DFT-PBEsol gives SnSi2 (C2/m) (+2% uniaxial strain along [001]) a computed band gap of 0.00 eV.

PBE+D3(BJ) gives InLi7O4 (Pmmm) a computed band gap of 0.00 eV.

DFT-PBEsol predicts that S2SnZn (Pmm2) has a computed band gap of 0.00 eV.

DFT-PBEsol predicts that GeSn2O3 (P21/m) (remark: doubtful: the gap is so narrow that the bands may be crossed or inverted) has a computed band gap of 0.09 eV.

GW (G0W0 from PBE) predicts that Br6K2Se (Fm-3m) (pressure: 2 GPa) has a computed band gap of 2.18 eV.

DFT-PBEsol predicts that cubic SrZrO3 (Pm-3m) (at 4.5 GPa) has a computed band gap of 3.36 eV.

DFT (LDA) predicts that TaSbSe5 (Cmmm) (at 20 GPa) has a computed band gap of 0.00 eV.

HSE06@PBE gives ordered CdS0.5Se0.5 (P-4m2) (uniaxial [100] strain of -2%) a computed band gap of 1.44 eV.

DFT (LDA) gives MgO2Sn (P4mm) (pressure: 4 GPa) a computed band gap of 0.74 eV.

DFT (r2SCAN) gives MgZn2N2 (P-3m1) a computed band gap of 0.71 eV.

RPBE gives Au3In3N2Sb2 (P4mm) (pressure: 0.5 GPa) a computed band gap of 0.00 eV.

DFT-PBE gives a 2D form of HfS3Se3Sn2 a computed band gap of 0.45 eV.

DFT-PBE gives HfMoO5 (Pm) (+3% uniaxial strain along [100], other dimensions held) a computed band gap of 0.89 eV.

DFT-PBE gives LiPd4AuAl2 (R-3m) a computed band gap of 0.00 eV.

AM05 predicts that Al3Cu (Cmmm) has a computed band gap of 0.00 eV.

DFT-PBE predicts that AgRbS (I4/mmm) has a computed band gap of 1.71 eV.